Computed values

We ran r2SCAN on Sc4Pd2AuGa (R-3m) and found that its CIE L* is 67, its a* (CIELAB colour) is 4, its b* (CIELAB color) is 9 and its colour coordinate C* (CIELAB) is 10.

We ran r2SCAN on Rh2ZrAl (I4/mmm) and found that its CIE L* is 73, its a* (CIELAB colour) is 1, its b* (CIELAB color) is 6 and its colour coordinate C* (CIELAB) is 6.

We ran r2SCAN on Ca3Y3Ge4 (Amm2) and found that its CIE L* is 72, its a* (CIELAB colour) is -1, its b* (CIELAB color) is -1 and its colour coordinate C* (CIELAB) is 2.

We ran r2SCAN on Ga12PdMg3 (P4/mmm) and found that its CIE L* is 94, its a* (CIELAB colour) is 1, its b* (CIELAB color) is 1 and its colour coordinate C* (CIELAB) is 1.

When GaSc2Sb (Cmcm) is calculated with r2SCAN, the CIE L* is 74, the a* (CIELAB colour) is -1, the b* (CIELAB color) is 6 and the colour coordinate C* (CIELAB) is 6.

When Ba2Ir2Sn2N (C2/m) is calculated with r2SCAN, the CIE L* is 71, the a* (CIELAB colour) is 1, the b* (CIELAB color) is 6 and the colour coordinate C* (CIELAB) is 7.

When Ga2Zn2MgLa (P-3m1) is calculated with r2SCAN, the CIE L* is 80, the a* (CIELAB colour) is 1, the b* (CIELAB color) is -2 and the colour coordinate C* (CIELAB) is 2.

We ran r2SCAN on PtMg3 (P63/mmc) and found that its CIE L* is 81, its a* (CIELAB colour) is -1, its b* (CIELAB color) is -1 and its colour coordinate C* (CIELAB) is 1.

When GaNi8P2 (P-1) is calculated with r2SCAN, the CIE L* is 77, the a* (CIELAB colour) is 1, the b* (CIELAB color) is 4 and the colour coordinate C* (CIELAB) is 4.

When Ag5Pt (Cm) is calculated with r2SCAN, the CIE L* is 84, the a* (CIELAB colour) is 1, the b* (CIELAB color) is 5 and the colour coordinate C* (CIELAB) is 5.

We ran r2SCAN on B2 MgTm (Pm-3m) and found that its CIE L* is 79, its a* (CIELAB colour) is 1, its b* (CIELAB color) is 2 and its colour coordinate C* (CIELAB) is 3.

When Sn4Y10C3 (I4/mmm) is calculated with r2SCAN, the CIE L* is 72, the a* (CIELAB colour) is 0.00, the b* (CIELAB color) is 5 and the colour coordinate C* (CIELAB) is 5.

When Zr2Ru5AlB2 (P4/mbm) is calculated with r2SCAN, the CIE L* is 74, the a* (CIELAB colour) is 0.00, the b* (CIELAB color) is -2 and the colour coordinate C* (CIELAB) is 2.

When Pt3YP (P4mm) is calculated with r2SCAN, the CIE L* is 79, the a* (CIELAB colour) is 2, the b* (CIELAB color) is 4 and the colour coordinate C* (CIELAB) is 5.

We ran r2SCAN on Pd8Bi2Sb (Immm) and found that its CIE L* is 80, its a* (CIELAB colour) is 1, its b* (CIELAB color) is 4 and its colour coordinate C* (CIELAB) is 4.

When Bi2ZrF11 (Ibam) is calculated with r2SCAN, the CIE L* is 22, the a* (CIELAB colour) is 7, the b* (CIELAB color) is -5 and the colour coordinate C* (CIELAB) is 9.